r2SCAN on HSE06 geometries gives the C–Sr complex (C_O–Sr_Zr) in baddeleyite (ZrO₂) (charge -1, spin 1/2, on the O site with 3 Zr at a mean 2.09 Å, about C1 symmetry, nucleus: O with 4 Zr at 2.13 to 2.27 Å, 2.71 Å from the atom with the most spin) an oxygen-17 quadrupole coupling constant (QCC) of -0.84 MHz and a Voronoi spin population of the atom of 0.013 electrons.
DD-PBE0 on HSE06 geometries gives the Al–Y complex (Al_La–Y_La) in A-La₂O₃ (charge +1, spin 1/2, about C1 symmetry, nucleus: Y with 7 O at 2.25 to 2.61 Å, part of the defect, 2.47 Å from the atom with the most spin) (remark: a lower, rearranged state exists) a Voronoi spin population of the atom of -0.009 electrons.
TASK gives an N vacancy near the interface of Al2SiO5 on GaN(0001) (1.5 Å into the GaN from interface 1, the Ga face, (0001), of GaN against Al2SiO5) (remark: one site in one model; a metastable level in HSE06; the same calculation in HSE06 missed its lab check) a thermodynamic charge transition level ε(0/-1) referenced to the GaN valence band maximum of 2.28 eV.
r2SCAN predicts that the W-O pair (W on Mo's site and interstitial O) in cubic Mo in Im3̄m, #229 (108-site supercell) (remark: not checked against measurements) has an Eb of the most stable configuration found (Eb > 0 for attraction) of 0.010 eV.
r2SCAN predicts that an O atom (bonded to 1 Ga and 2 Zn at 1.88 to 2.05 Å) in amorphous Ga-Zn-O with Ga:Zn = 2:1 (defect-free, quenched sample 4) (remark: such values missed their lab check; a learned potential made the glass) has a ¹⁷O QCC (C_Q) of -2.92 MHz and an asymmetry parameter of the nuclear quadrupole interaction of 0.51.
HSE06 on r2SCAN geometries predicts that an O atom (bonded to 2 In and 2 Ga at 1.86 to 2.60 Å) in amorphous In-Ga-O with In:Ga = 1:1 (defect-free, quenched sample 5) (remark: such values missed their lab check; a learned potential made the glass) has a ¹⁷O QCC (C_Q) of -3.71 MHz.
ωB97M-V/SMD//B3LYP-D4 gives Si-H oxidation in Si(OSiH₃)₂(SiH₃)-H by aqueous ClO⁻ (Si native oxide cluster model) (3 further explicit waters, etchant at 1 mol/L, multistep oxidation) (remark: this method missed its lab check; the change with temperature is unreliable; only the oxidant's O transfer was searched, and its Cl transfer may be much faster) a largest free energy barrier at 80 °C measured from the reactants or any preceding minimum of 79.1 kJ/mol and a base-10 logarithm of the per-bond Eyring rate in s⁻¹ at 80 °C and an etchant concentration of 1 mol L⁻¹ of 1.2.
HSE06 predicts that vacancy diffusion on the O sublattice along the (1̄01) twin boundary of monoclinic HfO₂ (charge 0) (remark: the same calculation in r2SCAN missed its lab check) has a migration barrier along [1̄01̄] of 1.98 eV.
HSE06 predicts that interstitial O near the interface of amorphous ZrO2 on amorphous Al2O3 (4.9 Å into the amorphous Al2O3 from interface 1, bonded to 2 Al + 1 O at charge +2, bonded to 4 Al at charge -2, Fermi level at the VBM of amorphous ZrO2, against O2 molecules) (remark: one site in one model; not checked against measurements) has a formation energy, charge state +1 of -0.04 eV and a formation energy, charge state 0 of 1.01 eV.
RPBE on rescaled r2SCAN geometries predicts that I trapped at a vacancy of Si in cubic CoSi in P2₁3, #198 (remark: not checked against measurements; the small cell strains the interstitial, raising its energy) has a log10 of the vacancy concentration per host atom required to trap 50% of the I at 100 °C of -101.2, a log10 of the vacancy concentration per host atom required to trap 50% of the I at 400 °C of -56.0 and a log10 of the vacancy concentration per host atom required to trap 50% of the I at 800 °C of -35.0.
HISS predicts that the Zn–vacancy complex (Zn_Al–Va_N) in w-AlN (net spin 1 μB at charge -1 and 0 μB at charge -2) (remark: such values missed their lab check) has a vertical excitation energy from the defect level to the CBM, initial charge state -2 of 1.40 eV and a vertical photoluminescence energy for hole capture at charge -2 of 5.21 eV.
rev-vdW-DF2 gives CCHCHCHCO(ads) → CCHCHCHC(ads) + O(ads) on the Ir(100) surface a carbon-oxygen distance in the activated complex (bond being broken) of 1.99 Å, an imaginary frequency of the transition state (magnitude, rigid slab) of 391 1/cm, a net Bader charge of the adsorbate at the transition state of -1.17 e and a ZPE correction to the forward barrier of -0.02 eV.
HSE06 gives Te on the O site in bixbyite In₂O₃ in Ia3̄, #206 (net spin 1 μB at charge +5 and 0 μB at charge +4) (remark: one charge is never the lowest (negative U); it has rearranged away from the named sites; an unsure charge correction; such values missed their lab check) an E_rel (q = +5, from the q = +4 geometry) of 0.86 eV, a Huang–Rhys factor in charge state +5, starting from the geometry of charge state +4 of 28, an effective phonon frequency ħΩ for charge state +5 in the +5/+4 configuration coordinate diagram of 26 meV, an E_rel (q = +4, from the q = +5 geometry) of 0.97 eV, a Huang–Rhys factor in charge state +4, starting from the geometry of charge state +5 of 29 and an effective phonon frequency ħΩ for charge state +4 in the +5/+4 configuration coordinate diagram of 28 meV.
PBEsol on r2SCAN geometries gives dissolved Nb in hexagonal Re in P6₃/mmc, #194 (remark: the same calculation in r2SCAN missed its lab check on differences between solutes) an equilibrium activation energy for diffusion by the vacancy mechanism, relative to its most stable site of 4.91 eV.
HSE06 ΔSCF on r2SCAN geometries predicts that an O atom (neighbours Ga at 1.82 Å (which has 4 O), Ga at 1.84 Å (4 O), Zn at 2.09 Å (5 O)) in amorphous In-Ga-Zn oxide (In:Ga:Zn = 2:3:1) (defect-free, quenched sample 5) (remark: not checked against measurements; a learned potential made the glass) has a XPS chemical shift ΔEb of the O 1s level relative to its mean in the defect-free film of 0.12 eV.
HSE06 gives a vacant N site near the interface of Si₃N₄ on both polar faces of Al₀.₂₅Ga₀.₇₅N (5.5 Å into the amorphous Si3N4 from interface 1, the metal face, (0001), of Al0.25Ga0.75N against Si3N4, at a site bonded to 3 Si) (remark: one site in one model; a metastable level; the defect moves or rebonds away from this site; this method missed its lab check) a thermodynamic charge transition level ε(+1/0) referenced to the Al₀.₂₅Ga₀.₇₅N valence band maximum of 3.21 eV, an Ec − E(+1/0), Al₀.₂₅Ga₀.₇₅N of 0.51 eV, an Et − Ev (+1/0), a-Si₃N₄ of 2.69 eV, a trap depth below the conduction band of amorphous Si₃N₄, +1/0 transition of 1.75 eV, a thermodynamic charge transition level ε(0/-1) referenced to the Al₀.₂₅Ga₀.₇₅N valence band maximum of 1.90 eV and an Ec − E(0/-1), Al₀.₂₅Ga₀.₇₅N of 1.82 eV.
binary-encounter-Bethe (BEB) theory on G0W0 levels//ωB97X-D3(BJ) predicts that gaseous V(OH)3 (name: trihydroxovanadium) (remark: not checked against measurements) has a peak total electron-impact ionisation cross-section of 10.3 Å² and an electron kinetic energy at the ionisation cross-section peak (E_peak) of 92 eV.
r2SCAN+rVV10 predicts that the band of the scissor of NH2 bonded to Si (one mode per cell) at the reacting site before the step N-HfCl2(NH2)* + NH3 → N-HfCl(NH2)2* + HCl (earlier: HfCl4 binds at N-H and loses Cl as HCl, then NH3 replaces the grafted group's Cl with NH2, releasing HCl) on β-Si₃N₄(0001) with 6.0 NH₂/nm² and 6.0 NH/nm² (1.5 nm² cell) (remark: not checked against measurements) has an IR band intensity per simulation cell (electric field along the surface normal) of 24 km/mol.
r2SCAN gives Ta on Hf's site next to interstitial H in HfZrO4 in Pc (net spin 1 μB at charge -1 and 0 μB at charge -2, in a metastable form at charge -1) (remark: such values missed their lab check) an E_rel (q = -1, from the q = -2 geometry) of 1.08 eV, a Huang–Rhys factor in charge state -1, starting from the geometry of charge state -2 of 45, an effective phonon frequency ħΩ for charge state -1 in the -1/-2 configuration coordinate diagram of 19 meV, an E_rel (q = -2, from the q = -1 geometry) of 0.96 eV, a Huang–Rhys factor in charge state -2, starting from the geometry of charge state -1 of 34 and an effective phonon frequency ħΩ for charge state -2 in the -1/-2 configuration coordinate diagram of 22 meV.
PBE0-D3(BJ)/SMD//B3LYP-D4 with 12 explicit outer waters predicts that the aqueous equilibrium [Pb(C2O4)(H2O)3] + C2O4²⁻ ⇌ [Pb(C2O4)2(H2O)]²⁻ + 2 H2O (ligand, in any protonation state: oxalate) (remark: the same calculation in ωB97M-V/SMD missed its lab check; the method's mean absolute error on like measurements is 3.3 log units) has a log stability constant (log₁₀ K) at 25 °C of 1.9.
RPBE on r2SCAN+rVV10 geometries predicts that WZ ZnO(0001) between (0001)-oriented titanium plates with no voltage across them (8 cation planes thick, hcp Ti strained to fit the film, single domain) (remark: the same calculation in r2SCAN+rVV10 missed its lab check; an electrode reconstructed; an interface reacted; carriers spilled into the film in r2SCAN+rVV10, so barriers and fields reflect a pinned band edge, not the interface; includes any change in the interface's bonding) has a ferroelectric modulation of the electron barrier height (polarisation away from minus towards the electrode) of -0.57 eV.
LAK on r2SCAN geometries gives α-Ga2O3 (R-3c) with Si on 6.25% of the Ga sites (2.6×10²¹ cm⁻³) (periodic array of neutral dopants, at the undoped r2SCAN lattice, no spin-orbit coupling) (remark: not checked against measurements) an EF relative to the CB edge of 1.756 eV.
r2SCAN ΔSCF on r2SCAN+rVV10 geometries gives an N atom (bonded to 2 C and Hf; one of 2 alike) of intact adsorbed Hf(NEtMe)4 on clean C54-TiSi₂(001) (coverage 0.64 per nm²) (remark: its lab check passed, but had no case like this; the thin slab distorts; the surface is metastable, as it has a lower form; the hole is probably overscreened in this small cell; a charge-transfer final state, so the main line may lie higher) a N 1s binding energy (referenced to the Fermi level, calibrated to one measured line) of 398.24 eV.
r2SCAN ΔSCF on HSE06 geometries gives an added N atom (bonded to 1 Zn at 1.93 Å, 1 Ga at 1.94 Å and 2 Al at 1.95 to 2.03 Å; 1.2 Å into the amorphous Al2O3 from the interface) at an O vacancy with 2 N in place of 2 O beside it (charge 0; 1.3 Å into the amorphous Al2O3 from the interface) in a stack of a-Al₂O₃/a-InGaZn₄O₇ stack (remark: atoms' shifts narrowly missed their lab check; one small model of the interface; includes a wider rearrangement of the stack; atoms move off their sites) a core-level N 1s binding energy (on a scale that puts the mean O 1s line of the amorphous Al2O3 at 531 eV, calibrated to one measured line of each element) of 396.48 eV.